At the LAK on r²SCAN geometries level, an H atom (neighbours Ga at 1.74 Å (which has 4 O), Ga at 1.78 Å (4 O); nearest O at 2.43 and 2.44 Å) at an O vacancy holding one H (charge +1; as H on metal; the missing O was bonded to 3 Ga; nearest metals Ga at 1.8 Å, Ga at 1.8 Å, Ga at 2.0 Å, Zn at 2.9 Å and Ga at 3.0 Å) in non-crystalline Ga-Zn oxide of metal composition Ga:Zn = 5:1 (remark: such values missed their lab check, which had only other elements; a learned potential made the glass) shows a ²H quadrupole coupling constant C_Q of 0.070 MHz and an EFG asymmetry parameter η of 0.04. At the r2SCAN level, Mg on the Ga site complexed with O on the As site in zinc-blende GaAs in F4̄3m, No. 216 (charge 0, Cs symmetry, local vibrational mode: the 4th highest of 4) (remark: may lie within the host's longitudinal optical band) shows a harmonic ¹⁶O → ¹⁸O isotope shift for the defect O atom of -0.9 cm⁻¹. At the HSE06 ΔSCF on r²SCAN+rVV10 geometries level, a Cl atom (bonded to Al, and to 2 Hf of the surface; Cl-Al 2.39 Å, Cl-surface Hf 2.53 to 2.80 Å) of intact adsorbed AlCl3 on clean monoclinic HfO₂(001) slab (adsorbed at an areal density of 0.95/nm²) (remark: its lab check passed, but had no case like this; the surface is metastable, as it has a lower form; at best metastable, as a reacted form is lower) shows a Cl 2p3/2 binding energy (referenced to the vacuum level of the adsorbate-free surface, calibrated to one measured line) of 204.78 eV. At the PBE0-D3(BJ) on r²SCAN+rVV10 geometries level, the reaction B-O + HCl → B-Cl + H-O of one molecule with one B-O bond in borosilicate glass with a 4:15 molar ratio of boron to silicon (model composition Si₃₀B₈O₇₂) (at the bond site of the lowest-energy saddle point identified) (remark: barely checked against measurements; the glass is a bond-switching model; probably about 0.2 eV too low, to judge by coupled cluster on molecules; the attacked bond doesn't fully break) shows an ETS − E(lowest state of the molecule beside the bond) of 0.94 eV.